DFT results

With EAM (force field), we obtain for Ta3Mo5 in P-4m2 a volume of 16.3 Å3/atom.